First-principles data

crystal  space group  theory  result
LaIrPdGa2  P4/nmm  r²SCAN  average Bader volume per La atom 21.2 Å3; average Bader volume per Ir atom 25.4 Å3; average Bader volume per Pd atom 20.7 Å3; average Bader volume per Ga atom 14.5 Å3
BaHgUBr6  P-31c  r²SCAN+rVV10  average Bader volume per Ba atom 29.7 Å3; average Bader volume per Hg atom 43.3 Å3; average Bader volume per U atom 20.3 Å3; average Bader volume per Br atom 42.6 Å3
ScRu2Ga  P4/mmm  r²SCAN  average Bader volume per Sc atom 9.7 Å3; average Bader volume per Ru atom 19.1 Å3; average Bader volume per Ga atom 11.9 Å3
Sr3Mg2Zn2  Pbcm  r²SCAN  average Bader volume per Sr atom 24.9 Å3; average Bader volume per Mg atom 22.3 Å3; average Bader volume per Zn atom 50.5 Å3
Sc2AgZn6  P6/mmm  r²SCAN  average Bader volume per Sc atom 11.7 Å3; average Bader volume per Ag atom 18.5 Å3; average Bader volume per Zn atom 17.8 Å3
K2CaPbF6  P21/c  r²SCAN  average Bader volume per K atom 20.0 Å3; average Bader volume per Ca atom 11.7 Å3; average Bader volume per Pb atom 21.9 Å3; average Bader volume per F atom 17.8 Å3
La4Si4I3  C2/m  r²SCAN+rVV10  average Bader volume per La atom 23.6 Å3; average Bader volume per Si atom 24.0 Å3; average Bader volume per I atom 44.7 Å3
PdCuGa4  I4/mcm  r²SCAN  average Bader volume per Pd atom 17.9 Å3; average Bader volume per Cu atom 13.6 Å3; average Bader volume per Ga atom 15.9 Å3
ordered NbSe1.5S0.5  P-6m2  r²SCAN+rVV10  average Bader volume per Nb atom 13.6 Å3; average Bader volume per Se atom 26.5 Å3; average Bader volume per S atom 24.6 Å3
Ba5Gd8Co4O21  I4/m  r²SCAN+U  average Bader volume per Ba atom 23.5 Å3; average Bader volume per Gd atom 14.0 Å3; average Bader volume per Co atom 9.9 Å3; average Bader volume per O atom 13.7 Å3
Y3Co2B2N3  I4/mmm  r²SCAN  average Bader volume per Y atom 12.7 Å3; average Bader volume per Co atom 11.6 Å3; average Bader volume per B atom 6.6 Å3; average Bader volume per N atom 14.8 Å3
Tl3Y3HfTe8  R-3m  r²SCAN+rVV10  average Bader volume per Tl atom 32.1 Å3; average Bader volume per Y atom 16.4 Å3; average Bader volume per Hf atom 15.5 Å3; average Bader volume per Te atom 44.5 Å3